Computed values

crystal & space group & case & method & remark & result \\
\hline
[Ge(C$_{3}$H$_{2}$O$_{4}$)(OH)$_{3}$(H$_{2}$O)]⁻ dissolved in water & - & distorted octahedral, singlet, ligand bound by 2 carboxyl O; ligand, in any protonation state: malonate & B3LYP-D4/C-PCM with no outer waters & - & shortest Ge–O bond distance to the ligand's carboxyl O 1.937 angstrom; max r(Ge–O) for bound carboxyl O 1.945 angstrom; germanium–hydroxide bond length 1.834 angstrom; Ge–O(water) bond distance 2.273 angstrom \\
e + SnCl(OH)$_{3}$ → OH + SnCl(OH)$_{2}$+ + 2e (dissociative ionization, gas phase) & - & - & CCSD(T)//ωB97X-D3(BJ) & not checked against measurements & thermochemical threshold E$_{th}$(0 K) 12.07 eV \\
gas-phase reaction GeMe(NMe2)3 → Ge(NMe2)3 + Me & - & - & PBE0-D3(BJ) & - & d$_{reactant}$(Ge-C), leaving ligand 1.941 angstrom; total Wiberg-Mayer bond order to the leaving ligand 0.88; relaxed stretching force constant of the bond being broken 261 N/m; Bader charge of the leaving ligand in the reactant -0.38 e; D$_{e}$ to unrelaxed fragments 372 kJ mol⁻¹ \\
O-site vacancy in amorphous quaternary In–Ga–Zn–O, In:Ga:Zn = 3:2:1 & - & realization no. 5 of the 174-atom cell, electron chemical potential at the CBM, atomic reference ½O$_{2}$ & r2SCAN & a learned potential made the glass; not checked against measurements & E$_{form}$,min + E$_{mig}$ (long-range), charge +2 3.31 eV \\
In/W co-substituted anatase TiO$_{2}$ with 2 In and 1 W on the Ti sublattice per 8 f.u. & - & relaxed to zero stress, lowest-energy configuration sampled, SG P1 & LDA & not checked against measurements & calculated VBM–CBM gap 2.2 eV \\
zinc blende AlAs & No. 216 & interstitial H atom (H$_\text{i}$), net charge -1 per defect, number density 1 x 10^20/cm^3, scattering by free charge carriers excluded & r²SCAN + T-matrix and Boltzmann transport & this method missed its lab check on dopants that give free carriers; the defect's scattering is probably a little low & 200 K lattice thermal conductivity 62.4 W/m·K; 400 K lattice thermal conductivity 35.3 W/m·K; 600 K lattice thermal conductivity 25.1 W/m·K \\
Ti(NMe2)4 adsorbed on bare W(110) & - & coverage 0.88 per nm², intact & r²SCAN+rVV10 & at best metastable, as a reacted form is lower in r2SCAN+rVV10 & shortest bond length between an N atom of the adsorbate and an W atom of the surface 2.23 angstrom; shortest bond length between an H atom of the adsorbate and an W atom of the surface 2.21 angstrom; largest change in Ti–N bond distance upon adsorption 0.203 angstrom; largest change in C–N bond distance upon adsorption 0.031 angstrom; largest change in C–H bond distance upon adsorption 0.030 angstrom \\
amorphous In-Ga-Zn oxide (In:Ga:Zn = 3:1:2) & - & In atom (bonded to 6 O; to 5 O without the defect; 2.66 Å from the defect) at interstitial H (charge -1; as a hydroxyl; nearest metals Zn at 2.2 Å, In at 2.4 Å, In at 2.6 Å, In at 2.7 Å and Ga at 3.0 Å) & LAK on r²SCAN geometries & such values missed their lab check, which had only other elements; a learned potential made the glass; metals trap two of the electrons, and in HSE06 such forms are almost never as stable as charge +1 & ¹¹⁵In NMR quadrupolar coupling parameter C_Q 161 MHz \\
a shorted capacitor of tetragonal (P4mm) PbTiO3 (001) between Ni-ended NiAl(001) electrodes & - & 17 cation planes thick, ending in PbO, CsCl-type NiAl strained to fit the film, abrupt single-domain model & r²SCAN+rVV10 & the same calculation in HSE06 missed its lab check & electron SBH at the interface on the tail side of the polarization vector 1.12 eV; electron injection barrier at the electrode to which the polarization points 0.45 eV; p-type SBH (polarization away from the interface) 0.90 eV; Φ$_{p}$ (P pointing toward the interface) 1.57 eV \\
gas-phase dissociative ionization e⁻ + WMe6 → WMe5 + CH3⁺ + 2 e⁻ & - & - & PBE0-D3(BJ)//ωB97X-D3(BJ) & not checked against measurements & thermochemical threshold E$_{th}$(0 K) 11.43 eV \\
methylated a-SiO$_{2}$ (SiOCH model) with 2.8 Si-CH$_{3}$ and 1.4 OH per nm² & - & reaction [C2H3O2]* + MoCl5 → Cl* + [C2H3O2]MoCl4 at a full inhibitor layer of acetic acid (bound by AcOH + OH* → C2H3O2* + H2O; 0.7 per nm²), in-plane cell area 1.45 nm² & optB88-vdW//r²SCAN+rVV10 & not checked against measurements; one patch of a glass that a learned potential made; the slab may have a lower form & reaction energy before product desorption, relative to the separated reactants -0.37 eV; E(separated products) − E(separated reactants) -0.06 eV \\
reaction of RhCl(PF3)2 with SiH2Cl2 to form Rh(SiHCl2)(PF3)2 and HCl in the gas phase & - & - & r²SCAN-D4//ωB97X-D3(BJ) & not checked against measurements & enthalpy change at 298 K from the separated reactants to the singlet activated complex of step 1 of 2 -93.2 kJ mol⁻¹ \\
3.12 cat.% Si-doped tetragonal HfO$_{2}$ (P42/nmc) with 1.56% uncompensated O vacancies per O site & - & unstressed, disorder represented by a single Hf$_{31}$SiO$_{63}$ quasirandom cell & r2SCAN & the same calculation in r2SCAN+rVV10 missed its lab check; the tetragonal cell has distorted in this method & ΔE vs. Pca2_1 34.6 meV per formula unit \\
the aqueous cleavage of the Si-Si bond of Si(AsH2)(SiH3)(OH)-SiH3 (a cluster model of silicon with arsenic) by OH⁻ & - & 3 further explicit waters, etchant at 1 mol/L, associative path & LC-ωPBE-D3(BJ)/SMD//B3LYP-D4 & this method missed its lab check & Δ‡G at 25 °C (greatest increase from the reactants or any preceding local minimum) 59.6 kJ mol⁻¹; common logarithm of the transition-state theory (TST) rate per bond per second in 1 molar etchant at 25 °C 2.4 \\
complexation equilibrium [Cu(H$_{3}$SiO$_{4}$)(H$_{2}$O)$_{5}$]⁺ + H$_{3}$SiO$_{4}$⁻ ⇄ [Cu(H$_{3}$SiO$_{4}$)$_{2}$(H$_{2}$O)$_{3}$] + 2 H$_{2}$O in water & - & ligand, in any protonation state: silicate & PBE0-D3(BJ)/SMD//B3LYP-D4 with 12 explicit outer waters & the same calculation in ωB97M-V/SMD missed its lab check; the method's mean absolute error on like measurements is 2.2 log units & log10 of the complex formation constant at 25 °C 1.5 \\
Cl$_{2}$ adsorbed at the hydroxylated (001) surface of anatase TiO$_{2}$, with a terminal OH density of 4.7 nm⁻² & - & intact molecule, surface coverage 0.78 nm^-2 & r²SCAN+rVV10 & the real surface's reconstruction is left out & net Bader charge of the adsorbate -0.06 e; VL shift upon adsorption 0.13 eV \\
amorphous Al$_{2}$O$_{3}$ with 7.2×10¹⁴ OH/cm² & - & HfCl4 adsorbed on a full inhibitor layer of acetylacetone (enol) (bound by Hacac + OH* → C5H7O2* + H2O; 3.6 per nm²), in-plane cell area 1.11 nm² & rev-vdW-DF2//r²SCAN+rVV10 & not checked against measurements; one patch of a glass that a learned potential made; the slab has a lower form & molecular adsorption energy (negative if bound) -1.42 eV \\
a-In–Ga–Zn–O with cation ratio In:Ga:Zn = 1:2:1 & - & O atom (bonded to 1 In, 2 Ga and 1 Zn at 1.91 to 2.28 Å), melt-quench model no. 1, without defects & r²SCAN with semicore states & such values missed their lab check; a learned potential made the glass & C_Q(¹⁷O) 2.20 MHz \\
HfZrO$_{4}$ & No. 7 & pair made of an O-site vacancy and a C-for-O substitution (VO–CO), polar orthorhombic phase, Hf and Zr in alternate (001) planes, charge +2, on the O site with 2 Hf at 2.04 to 2.14 Å and 1 Zr at 2.17 Å and the O site with 2 Zr at 2.03 to 2.16 Å and 1 Hf at 2.13 Å, atom: C with 1 O at 1.57 Å, 1 Zr at 2.17 Å and 2 Hf at 2.17 to 2.32 Å, part of the defect & PBEsol ΔSCF on r²SCAN geometries & such values missed their lab check & ΔE$_{B}$(C 1s) relative to C_O (q = -2) 2.98 eV \\
lone Al atom adsorbed on Cl-covered Si(100)-2×1 (two Cl per dimer, one on each Si atom) & - & - & transition-state theory on r²SCAN+rVV10 & this method missed its lab check on barriers; a lower site between the capping atoms may have been missed; may depend on the cell and k-mesh & hop frequency per pathway in the easiest direction at 25 °C 610000 s⁻¹; hop frequency per pathway in the easiest direction at 100 °C 1.1e+07 s⁻¹; hop frequency per pathway in the easiest direction at 250 °C 3e+08 s⁻¹; hop frequency per pathway in the easiest direction at 400 °C 1.9e+09 s⁻¹ \\
LaCoAl$_{4}$ & No. 51 & crystal structure from r²SCAN, cell edges b, c, a in order of increasing length & HSE06 + Boltzmann transport with a constant mean free path & the same calculation in r2SCAN missed its lab check & n$_{H}$(295 K) from the magnitude of the mean Hall coefficient 0.227 ×10²² cm⁻³; Hall mobility at 295 K divided by the mean free path in nm 3.50 cm2/V·s \\
acetic acid adsorbed on bare NiSi(010), in the setting Pnma, whose b is the shortest axis & - & coverage 0.89 per nm², reacted: split into C2H3O (on Ni and Si) and OH (on Si), 1 C-O bond opened & vdW-DF2 & not checked against measurements; the thin slab distorts; the surface is metastable, as it has a lower form; other products may be lower & reactive adsorption energy relative to the gas-phase molecule (negative = exothermic) -2.12 eV \\
perovskite SrHfO3 & - & (001) film at +3% biaxial strain, space group Pnma, pseudocubic axes a ≤ b & PBEsol on r²SCAN+rVV10 geometries & not checked against measurements & mean Born dynamical charge of strontium in the a direction 2.55 e; average Born dynamical charge of Sr along b 2.55 e; mean Born effective charge Z*$_{cc}$ of Sr 2.43 e; mean Born dynamical charge of hafnium in the a direction 5.63 e; average Born dynamical charge of Hf along b 5.63 e; mean Born effective charge Z*$_{cc}$ of Hf 5.86 e \\
reaction SiCl$_{2}$(PH$_{3}$)(g) + e⁻ → SiCl$_{2}$⁻(g) + PH$_{3}$⁺(g) + e⁻ & - & - & r²SCAN-D4//ωB97X-D3(BJ) & not checked against measurements & thermochemical threshold E$_{th}$(0 K) 8.74 eV \\